{"compound": "an N dangling bond (backed by two Si) with added F near the interface of Si2N2O on Si(001)", "system": "4.6 Å into the amorphous Si2N2O from interface 1", "method": "DFT-HSE06", "remark": "one site in one model; the site was built around H, so may be tight; a lower structure may be missing; not checked against measurements", "binding energy (positive if bound) relative to interstitial F 3.3 Å into the amorphous Si2N2O (Fermi level at the VBM of Si) [eV]": 0.06, "binding energy (positive if bound) relative to interstitial F 3.3 Å into the amorphous Si2N2O (Fermi level at mid-gap of Si) [eV]": -1.06, "binding energy (positive if bound) relative to interstitial F 3.3 Å into the amorphous Si2N2O (Fermi level at the CBM of Si) [eV]": -2.19}